Crystal & Space group & System & Functional & Remark & Result \\
\hline
Zr2Ni2Ga & Cmmm, #65 & on the lattice of Ti2Ni2Ga & PBEsol & - & D(E) averaged from about 0.2 eV below to about 0.2 eV above EF 0.674 states/eV per atom; intraband plasma frequency ωp (isotropic average) 4.365 eV; orientationally averaged ρλ figure of merit 10.98 10⁻¹⁶ Ω m² \\
WAl4 & I4/m, #87 & - & PBEsol & - & D(E) averaged from about 0.2 eV below to about 0.2 eV above EF 0.510 states/eV per atom; intraband plasma frequency ωp (isotropic average) 3.381 eV; intraband plasma frequency ωp (E ∥ ab) 3.347 eV; ħω_p,c 3.449 eV; orientationally averaged ρλ figure of merit 16.50 10⁻¹⁶ Ω m²; product of resistivity and electron mean free path in the ab plane 16.37 10⁻¹⁶ Ω m² \\
ZrV2C2 & Immm, #71 & on the lattice of ZrTa2C2 & PBEsol & - & D(E) averaged from about 0.2 eV below to about 0.2 eV above EF 0.472 states/eV per atom; intraband plasma frequency ωp (isotropic average) 3.266 eV; orientationally averaged ρλ figure of merit 17.10 10⁻¹⁶ Ω m² \\
SrCa2AuN & P4/mmm, #123 & - & r²SCAN & - & D(E) averaged from about 0.2 eV below to about 0.2 eV above EF 0.508 states/eV per atom; intraband plasma frequency ωp (isotropic average) 3.330 eV; intraband plasma frequency ωp (E ∥ ab) 3.293 eV; ħω_p,c 3.403 eV; orientationally averaged ρλ figure of merit 22.88 10⁻¹⁶ Ω m²; product of resistivity and electron mean free path in the ab plane 23.53 10⁻¹⁶ Ω m² \\
TiMnTe4 & P-3m1, #164 & at 1.5 GPa & PBEsol+SOC & - & D(E) averaged from about 0.2 eV below to about 0.2 eV above EF 0.635 states/eV per atom; largest atomic spin magnetic moment 2.937 μB; largest single-atom μ_orb (magnitude) 0.077 μB \\
Ag2MgZnAs2 & P-4m2, #115 & - & PBEsol & - & D(E) averaged from about 0.2 eV below to about 0.2 eV above EF 0.106 states/eV per atom \\
Ti2GaN & R-3m, #166 & - & rev-vdW-DF2 & - & D(E) averaged from about 0.2 eV below to about 0.2 eV above EF 0.434 states/eV per atom; average vF 3.227 10⁵ m/s \\
BaCaPdGa & R3m & - & TM & - & D(E) averaged from about 0.2 eV below to about 0.2 eV above EF 0.966 states/eV per atom \\
Zr3Pt & Pm-3n & on the lattice of Ti3Pt & HSE03 & - & D(E) averaged from about 0.2 eV below to about 0.2 eV above EF 0.788 states/eV per atom \\
SrLiSi & P63/mmc, #194 & - & r2SCAN-L & doubtful & D(E) averaged from about 0.2 eV below to about 0.2 eV above EF 1.229 states/eV per atom \\
GaWCN & P3m1 & on the lattice of AlWCN & r²SCAN & - & D(E) averaged from about 0.2 eV below to about 0.2 eV above EF 0.222 states/eV per atom; average vF 4.737 10⁵ m/s; intraband plasma frequency ωp (isotropic average) 3.456 eV; intraband plasma frequency ωp (E ∥ ab) 3.331 eV; ħω_p,c 3.694 eV; orientationally averaged ρλ figure of merit 21.67 10⁻¹⁶ Ω m² \\
GeNb3C3Sn & R3m, #160 & - & PBEsol & - & D(E) averaged from about 0.2 eV below to about 0.2 eV above EF 0.631 states/eV per atom \\
Nb2B3 & Imm2, #44 & - & MS2 & - & D(E) averaged from about 0.2 eV below to about 0.2 eV above EF 0.486 states/eV per atom \\
CeFeGe3 & I4mm & +2% uniaxial strain along [001] & rev-vdW-DF2 & doubtful: the average over energy may be far from the value at the Fermi level itself, and can even change the other way & D(E) averaged from about 0.2 eV below to about 0.2 eV above EF 1.710 states/eV per atom \\
A15 Nb3Si & Pm-3n & +2% biaxial strain in the (001) plane & rev-vdW-DF2 & - & D(E) averaged from about 0.2 eV below to about 0.2 eV above EF 1.328 states/eV per atom \\
YTiHfIr2 & I-4m2, #119 & - & r2SCAN+D3(BJ)-ATM & - & D(E) averaged from about 0.2 eV below to about 0.2 eV above EF 0.867 states/eV per atom \\